Calculated properties

[r2SCAN] Nb4EuSr2O8Te (space group P21/m), temperature: 300 (remark: without scattering by spins): r2SCAN Boltzmann-transport lattice thermal conductivity κl along the best-conducting direction at room temperature = 12.44 W m-1 K-1, r2SCAN-BTE orientationally averaged lattice thermal conductivity at room temperature in the isotopically pure limit = 8.81 W m-1 K-1, lattice contribution to the thermal conductivity along a at room temperature (Boltzmann transport, r2SCAN functional) = 12.44 W m-1 K-1, component of the lattice thermal conductivity tensor along b at room temperature (DFT-r2SCAN, BTE) = 11.93 W m-1 K-1, κph ∥ c (300 K, BTE, r2SCAN) = 1.94 W m-1 K-1
[r2SCAN] Be2PN3 (space group Imm2), temperature: 300: r2SCAN Boltzmann-transport lattice thermal conductivity κl along the best-conducting direction at room temperature = 292.11 W m-1 K-1, r2SCAN-BTE orientationally averaged lattice thermal conductivity at room temperature in the isotopically pure limit = 192.92 W m-1 K-1, 4-phonon to total scattering rate ratio for heat-carrying modes (phonon BTE, r2SCAN, 300 K) = 2.8 %, phonon mean-free-path at a normalised accumulated thermal conductivity of 0.5 at room temperature (Peierls–Boltzmann equation, r²SCAN) = 138.1 nm, lattice contribution to the thermal conductivity along a at room temperature (Boltzmann transport, r2SCAN functional) = 292.11 W m-1 K-1, component of the lattice thermal conductivity tensor along b at room temperature (DFT-r2SCAN, BTE) = 145.70 W m-1 K-1
[r2SCAN] Zn2TeS (space group Cm): r2SCAN Boltzmann-transport lattice thermal conductivity κl along the best-conducting direction at room temperature = 12.24 W m-1 K-1
[r2SCAN+rVV10] Zn3GaSbTe3 (space group Pmm2), temperature: 300, grain: 50: r2SCAN Boltzmann-transport lattice thermal conductivity κl along the best-conducting direction at room temperature = 14.31 W m-1 K-1, r2SCAN-BTE orientationally averaged lattice thermal conductivity at room temperature in the isotopically pure limit = 13.56 W m-1 K-1, 4-phonon to total scattering rate ratio for heat-carrying modes (phonon BTE, r2SCAN, 300 K) = 15.2 %, phonon mean-free-path at a normalised accumulated thermal conductivity of 0.5 at room temperature (Peierls–Boltzmann equation, r²SCAN) = 239.2 nm, lattice contribution to the thermal conductivity along a at room temperature (Boltzmann transport, r2SCAN functional) = 14.31 W m-1 K-1, component of the lattice thermal conductivity tensor along b at room temperature (DFT-r2SCAN, BTE) = 13.18 W m-1 K-1
[r2SCAN] Hf3CeO8 (space group P-1): r2SCAN Boltzmann-transport lattice thermal conductivity κl along the best-conducting direction at room temperature = 3.74 W m-1 K-1
[r2SCAN] SnPtO4 (space group Pnma), temperature: 300: r2SCAN Boltzmann-transport lattice thermal conductivity κl along the best-conducting direction at room temperature = 84.35 W m-1 K-1, r2SCAN-BTE orientationally averaged lattice thermal conductivity at room temperature in the isotopically pure limit = 40.43 W m-1 K-1, 4-phonon to total scattering rate ratio for heat-carrying modes (phonon BTE, r2SCAN, 300 K) = 4.0 %, phonon mean-free-path at a normalised accumulated thermal conductivity of 0.5 at room temperature (Peierls–Boltzmann equation, r²SCAN) = 106.2 nm, lattice contribution to the thermal conductivity along a at room temperature (Boltzmann transport, r2SCAN functional) = 25.67 W m-1 K-1, component of the lattice thermal conductivity tensor along b at room temperature (DFT-r2SCAN, BTE) = 84.35 W m-1 K-1
[r2SCAN] Ga2SbP (space group I-42d): r2SCAN Boltzmann-transport lattice thermal conductivity κl along the best-conducting direction at room temperature = 28.51 W m-1 K-1, increase in κL from natural abundance to isotopically pure at room temperature in r2SCAN = 4.0 %
[r2SCAN] pyrochlore Pt2Y2O7, temperature: 300: r2SCAN Boltzmann-transport lattice thermal conductivity κl along the best-conducting direction at room temperature = 20.52 W m-1 K-1, r2SCAN-BTE orientationally averaged lattice thermal conductivity at room temperature in the isotopically pure limit = 20.56 W m-1 K-1, 4-phonon to total scattering rate ratio for heat-carrying modes (phonon BTE, r2SCAN, 300 K) = 3.4 %, phonon mean-free-path at a normalised accumulated thermal conductivity of 0.5 at room temperature (Peierls–Boltzmann equation, r²SCAN) = 200.7 nm, lattice contribution to the thermal conductivity along a at room temperature (Boltzmann transport, r2SCAN functional) = 20.52 W m-1 K-1, component of the lattice thermal conductivity tensor along b at room temperature (DFT-r2SCAN, BTE) = 20.52 W m-1 K-1
[r2SCAN+rVV10] Cd8Te7Se (space group F-43m): r2SCAN Boltzmann-transport lattice thermal conductivity κl along the best-conducting direction at room temperature = 3.76 W m-1 K-1
[r2SCAN] AlSi2C2N (space group R3m), temperature: 300: r2SCAN Boltzmann-transport lattice thermal conductivity κl along the best-conducting direction at room temperature = 312.36 W m-1 K-1, r2SCAN-BTE orientationally averaged lattice thermal conductivity at room temperature in the isotopically pure limit = 294.32 W m-1 K-1, 4-phonon to total scattering rate ratio for heat-carrying modes (phonon BTE, r2SCAN, 300 K) = 1.4 %, phonon mean-free-path at a normalised accumulated thermal conductivity of 0.5 at room temperature (Peierls–Boltzmann equation, r²SCAN) = 433.3 nm, lattice contribution to the thermal conductivity along a at room temperature (Boltzmann transport, r2SCAN functional) = 312.36 W m-1 K-1, component of the lattice thermal conductivity tensor along b at room temperature (DFT-r2SCAN, BTE) = 312.36 W m-1 K-1
[r2SCAN] Be2BAsSe2 (space group Cmc21), temperature: 300: r2SCAN Boltzmann-transport lattice thermal conductivity κl along the best-conducting direction at room temperature = 74.26 W m-1 K-1, r2SCAN-BTE orientationally averaged lattice thermal conductivity at room temperature in the isotopically pure limit = 105.89 W m-1 K-1, 4-phonon to total scattering rate ratio for heat-carrying modes (phonon BTE, r2SCAN, 300 K) = 5.5 %, phonon mean-free-path at a normalised accumulated thermal conductivity of 0.5 at room temperature (Peierls–Boltzmann equation, r²SCAN) = 161.1 nm, lattice contribution to the thermal conductivity along a at room temperature (Boltzmann transport, r2SCAN functional) = 57.02 W m-1 K-1, component of the lattice thermal conductivity tensor along b at room temperature (DFT-r2SCAN, BTE) = 60.50 W m-1 K-1
[r2SCAN] NbMg2O2F3 (space group Imm2): r2SCAN Boltzmann-transport lattice thermal conductivity κl along the best-conducting direction at room temperature = 23.31 W m-1 K-1